trigonal GaAl2Sb3 in P3m1, under an applied pressure of 6 GPa
functional: r²SCAN
min. optical phonon freq. at Γ (imag. as negative): 36.46 1/cm
average lattice thermal conductivity at 300 K: 35.60 W/mK
basal-plane (⊥ c) lattice thermal conductivity at T = 300 K: 36.43 W/mK
lattice contribution to the c-axis thermal conductivity at 300 K: 33.94 W/mK
average lattice thermal conductivity of the isotopically pure crystal at 300 K: 36.55 W/mK